Calculated properties

Within HSE06, Zn on Al's site next to Zn on Al's site in wurtzite AlN (P63mc) (charge 0, spin 1, about Cs symmetry, nucleus: N with 3 Al at 1.90 Å and 1 Zn at 2.30 Å, 3.16 Å from the atom with the most spin) (remark: sensitive to the k-mesh) is found to have a ¹⁴N isotropic hyperfine coupling constant of 9.97 MHz, a nitrogen-14 anisotropic hyperfine parameter (A∥ − a)/2 of 15.5 MHz, a ¹⁴N NQCC of 5.43 MHz, an EFG asymmetry parameter η of 0.00, a spin density integrated over the atom's Voronoi cell of 0.657 electrons and an integrated s spin density inside the atomic PAW sphere of 0.016 electrons.
A Be–Be defect pair (Be_Ga–Be_Ga) in wurtzite gallium nitride (#186) (charge -1, spin 1/2, about Cs symmetry, nucleus: N with 1 Be at 1.77 Å and 2 Ga at 1.94 Å, with the most spin) was studied in r2SCAN on HSE06 geometries (remark: in a test radical the isotropic part was over 25% off the all-electron value), where its ¹⁴N isotropic hyperfine coupling constant equals 51.4 MHz and its nitrogen-14 anisotropic hyperfine parameter (A∥ − a)/2 equals 36.5 MHz.